crystal	space group	functional	result
triclinic Fe(SeO4)F	P-1, No. 2	r2SCAN+U	minimum Se–O interatomic distance 1.64 Å; minimum Fe–F interatomic distance 1.94 Å
monoclinic C4H8CdO6	P21/c, No. 14	r2SCAN+rVV10	minimum H–O interatomic distance 0.97 Å; minimum H–C interatomic distance 1.09 Å; minimum C–O interatomic distance 1.25 Å; minimum Cd–O interatomic distance 2.25 Å
tetragonal CuAu7Al2	I4/mmm, No. 139	r2SCAN	minimum Au–Al interatomic distance 2.59 Å; Au–Au nearest-neighbor distance 2.83 Å; minimum Cu–Au interatomic distance 2.83 Å
orthorhombic Sc3RhGa2AlSn2	Amm2, No. 38	r2SCAN	minimum Rh–Al interatomic distance 2.57 Å; minimum Rh–Ga interatomic distance 2.62 Å; minimum Sc–Rh interatomic distance 2.72 Å; minimum Ga–Sn interatomic distance 2.76 Å
rhombohedral Rb2NbTe3O12	R-3m, No. 166	r2SCAN	minimum Te–O interatomic distance 1.93 Å; minimum Nb–O interatomic distance 1.98 Å; minimum Rb–O interatomic distance 3.15 Å
Pd5AuIn2	Pbam	r2SCAN	minimum Pd–In interatomic distance 2.78 Å; minimum Pd–Au interatomic distance 2.80 Å
orthorhombic Fe3RhIr2	Cmmm, No. 65	r2SCAN	minimum Fe–Ir interatomic distance 2.58 Å; minimum Fe–Rh interatomic distance 2.58 Å
monoclinic Ag2CO3	C2/c, No. 15	r2SCAN	minimum C–O interatomic distance 1.28 Å; minimum Ag–O interatomic distance 2.27 Å
hexagonal YNiP	P-6m2, No. 187	r2SCAN	minimum Ni–P interatomic distance 2.23 Å; minimum Y–Ni interatomic distance 2.97 Å
orthorhombic BaPdIn	Pbcm, No. 57	r2SCAN	minimum Pd–In interatomic distance 2.81 Å; minimum Ba–Pd interatomic distance 3.22 Å
tetragonal TlY(AsO4)2	I-4m2, No. 119	r2SCAN	minimum As–O interatomic distance 1.69 Å; minimum Y–O interatomic distance 2.30 Å; minimum Tl–O interatomic distance 2.32 Å
monoclinic Rb2Ag2GeS4	C2/c, No. 15	r2SCAN+rVV10	minimum Ge–S interatomic distance 2.23 Å; minimum Ag–S interatomic distance 2.37 Å; minimum Rb–S interatomic distance 3.33 Å
CsCr3Te5	C2/m	r2SCAN+rVV10	minimum Cr–Te interatomic distance 2.70 Å; minimum Cs–Te interatomic distance 3.75 Å
trigonal RbY(SO4)2	P-3, No. 147	r2SCAN	minimum S–O interatomic distance 1.45 Å; minimum Y–O interatomic distance 2.24 Å; minimum Rb–O interatomic distance 3.13 Å
monoclinic Sr2CoRhO6	C2/m, No. 12	r2SCAN+U	minimum Co–O interatomic distance 1.89 Å; minimum Rh–O interatomic distance 1.94 Å; minimum Sr–O interatomic distance 2.55 Å
NiCu4Zn3	Immm	r2SCAN	minimum Cu–Zn interatomic distance 2.51 Å; minimum Ni–Zn interatomic distance 2.54 Å